[rev-vdW-DF2] Si(110) slab with H atoms on the remaining surface sites, band of the bend of SiH bonded to three Si (2 modes per cell) at the reacting site after the step SiH4(g) → SiH3* + H* (at two bonded surface atoms (bare Si and bare Si)), supercell cross-section 1.3 nm² (remark: the product may have lower forms): harmonic band position averaged over modes with intensities as weights = 611 cm⁻¹